Simulation summary

r²SCAN with semicore states gives the 24 Zn atoms in a-InGaZnO4 obtained at a quenching rate of 270 K ps⁻¹ (defect-free, melt-quenched sample 2) (remark: such values missed their lab check; a learned potential made the glass) a mean size of the quadrupole coupling C_Q of ⁶⁷Zn (over all) of 27.1 MHz, a mean size of the quadrupole coupling C_Q of ⁶⁷Zn (over the 19 bonded to 4 O) of 25.1 MHz and a mean size of the quadrupole coupling C_Q of ⁶⁷Zn (over the 3 bonded to 5 O) of 22.9 MHz.